{"compound": "NbAsP", "system": "(100) film, ~8 Å thick, indexed on the ordered crystal's axes, outermost As replaced by Sb", "method": "optB86b-vdW", "electron work function [eV]": 4.04}
{"compound": "Ta6Mo", "space_group": "C2/m", "system": "(001) surface, 21.7 Å film", "method": "DFT-PBEsol", "electron work function [eV]": 3.85}
{"compound": "NiB (001)", "space_group": "Cmcm", "system": "film 7.5 angstroms in thickness", "method": "DFT-PBE", "electron work function [eV]": 5.13}
{"compound": "ZrHfSi2 (010)", "space_group": "P21/m", "system": "film 7.5 angstroms in thickness", "method": "DFT-r2SCAN", "electron work function [eV]": 3.54}
{"compound": "CaNi2As2", "space_group": "I4/mmm", "system": "(100) surface, 8.2 Å film", "method": "PW91", "electron work function [eV]": 4.13}
{"compound": "TiGeSi (001)", "space_group": "C2/c", "system": "film 10.9 angstroms in thickness", "method": "DFT-r2SCAN", "electron work function [eV]": 3.96}
{"compound": "TiNiGe2 (100)", "space_group": "Pmn21", "system": "film 5.8 angstroms in thickness", "method": "DFT-PBEsol", "electron work function [eV]": 4.52}
{"compound": "Cd3ZnO4 (010)", "space_group": "C2/m", "system": "film 4.9 angstroms in thickness", "method": "DFT-PBE", "electron work function [eV]": 4.75}
{"compound": "Al3Ag (111)", "space_group": "Pm-3m", "system": "film 4.7 angstroms in thickness", "method": "RPBE", "electron work function [eV]": 3.97}
{"compound": "Ga2SbAs", "space_group": "P4mm", "system": "sheet, 1L", "method": "DFT (LDA)", "remark": "doubtful", "electron work function [eV]": 4.89}
{"compound": "ZrTiGe2Si2 (110)", "space_group": "F222", "system": "film 4.3 angstroms in thickness", "method": "r²SCAN+rVV10", "electron work function [eV]": 4.35}
{"compound": "HfMoCN (11-20)", "space_group": "P3m1", "system": "film 8.8 angstroms in thickness", "method": "DFT-PBE", "electron work function [eV]": 3.89}
{"compound": "1T-TiSe2", "space_group": "P-3m1", "system": "sheet, 5L", "method": "DFT-PBEsol", "electron work function [eV]": 5.38}
{"compound": "Ti3MoN2", "space_group": "Imm2", "system": "(100) surface, 6.2 Å film", "method": "DFT-PBE", "electron work function [eV]": 3.67}
{"compound": "B19 TiAu", "space_group": "Pmma", "system": "(110) surface, 6.1 Å film", "method": "DFT-PBEsol", "electron work function [eV]": 4.15}
{"compound": "HfZrSe2Te2", "space_group": "Pm", "system": "sheet, 2L", "method": "PBE+D3(BJ)", "remark": "doubtful", "electron work function [eV]": 4.90}
{"compound": "Hf4CN2", "space_group": "I4/mmm", "system": "(100) surface, 11.2 Å film", "method": "DFT (LDA)", "electron work function [eV]": 3.23}
{"compound": "MoCrC2 (10-10)", "space_group": "P-3m1", "system": "film 4.9 angstroms in thickness", "method": "rev-vdW-DF2", "remark": "doubtful", "electron work function [eV]": 4.82}
{"compound": "ZrTiCS (11-20)", "space_group": "R3m", "system": "film 5.0 angstroms in thickness", "method": "DFT-PBE", "electron work function [eV]": 3.61}
{"compound": "NbSnPtS6", "space_group": "Cm", "system": "sheet, 1L", "method": "DFT-PBE", "remark": "doubtful", "electron work function [eV]": 5.14}
{"compound": "CuSnO2", "space_group": "P4mm", "system": "sheet, 4L", "method": "rev-vdW-DF2", "remark": "doubtful", "electron work function [eV]": 5.39}
{"compound": "tetrataenite (FeNi)", "system": "(110)-oriented surface, film 8.7 angstroms in thickness", "method": "AM05", "electron work function [eV]": 4.34}
{"compound": "BaNbMnAs2 (100)", "space_group": "I-4m2", "system": "film 6.0 angstroms in thickness", "method": "DFT-PBE", "remark": "doubtful", "electron work function [eV]": 3.46}
{"compound": "Ni2Si", "space_group": "Fm-3m", "system": "(110) surface, 13.2 Å film", "method": "DFT-PBE", "electron work function [eV]": 4.86, "measured": "Ni2Si (Pnma): work function = 4.9 eV"}